DFT results

We ran N12-SX on Cu2BiSbS2F4 [Amm2] (remark: doubtful: it includes the strain energy of another functional's geometry) and found that its ΔH_mix relative to CuBiSF2 (Cmcm) and CuSbSF2 (Cmcm) is 5.698 meV/atom.